Simulation summary

Task: estimate the r2SCAN result for Ga₂La₂Pt₃ (Cmcm, #63).
Answer: main component Vzz of the EFG tensor at Ga 4.06 ×10²¹ V/m², electric field gradient asymmetry η at the gallium nucleus 0.98, magnitude of CQ(Ga) 16.8 MHz and highest NQR transition frequency for Ga 9.66 MHz

Task: estimate the r2SCAN result for Sc2ZrAs (Cmcm).
Answer: main component Vzz of the EFG tensor at Zr -8.27 ×10²¹ V/m², electric field gradient asymmetry η at the zirconium nucleus 0.31, magnitude of CQ(Zr) 35.2 MHz, highest NQR transition frequency for Zr 10.4 MHz, main component Vzz of the EFG tensor at As -3.66 ×10²¹ V/m² and electric field gradient asymmetry η at the arsenic nucleus 0.00

Task: estimate the r2SCAN result for HO₃ScSr₂ (P4/nmm, #129).
Answer: main component Vzz of the EFG tensor at Sc 5.68 ×10²¹ V/m², electric field gradient asymmetry η at the scandium nucleus 0.00, magnitude of CQ(Sc) 30.2 MHz, highest NQR transition frequency for Sc 6.47 MHz, main component Vzz of the EFG tensor at H 0.149 ×10²¹ V/m² and electric field gradient asymmetry η at the hydrogen nucleus 0.00

Task: estimate the r2SCAN result for MgZr3C (Cmcm).
Answer: main component Vzz of the EFG tensor at Mg 1.43 ×10²¹ V/m², electric field gradient asymmetry η at the magnesium nucleus 0.10, magnitude of CQ(Mg) 6.89 MHz, highest NQR transition frequency for Mg 2.06 MHz, main component Vzz of the EFG tensor at C 0.44 ×10²¹ V/m² and electric field gradient asymmetry η at the carbon nucleus 0.33